Simulation summary

C₃₂H₁₆Cl₂GeN₈ (P-1); r2SCAN + spin-orbit coupling; spin splitting of the valence band: 0.00 meV; valence-band spin-splitting constant: 0.00 eV Å; conduction-band spin splitting Δ_c: 0.00 meV; k-linear conduction-band spin-splitting coefficient: 0.00 eV Å
YRuH5 (Immm); hybrid DFT (HSE06); computed smallest direct band-gap energy E_g,dir: 2.48 eV; computed E_g^SOC: 1.19 eV
Pd₃Ni₃Mn₂ (Pmmm); DFT (r2SCAN) (remark: metallic, and in good metals electrons carry most of the heat); bulk-to-shear modulus ratio: 2.19; longitudinal wave velocity: 5.35 km s⁻¹; v_t: 2.85 km s⁻¹; average sound velocity: 3.18 km s⁻¹; T_Debye: 402 K; amorphous limit of the lattice thermal conductivity: 1.1 W m-1 K-1
AgSbSO₂F₆ (P2₁/c); DFT (r2SCAN); elastic stiffness constant C46: 0.7 GPa
MnNdSbO (P4/nmm); DFT (r2SCAN); modulus of rigidity (G): 36.7 GPa; E-modulus: 93.2 GPa; Poisson ratio (ν): 0.27; theoretical density: 6.68 g/cm^3; B: 66.4 GPa; elastic anisotropy (universal index): 0.31
AlAu₂ (Pnma); DFT (r2SCAN); interband ε_2 averaged over 800–2500 nm: 35
Sr2Ag2In (P4/mbm); DFT (r2SCAN); optical reflectivity R at 450 nm: 50 %; optical reflectivity R at 550 nm: 62 %; optical reflectivity R at 633 nm: 60 %; optical reflectivity R at 650 nm: 59 %
ZrCu4ZnAl2 (R-3m); DFT (r2SCAN); formation energy from the elements: -0.25 eV per atom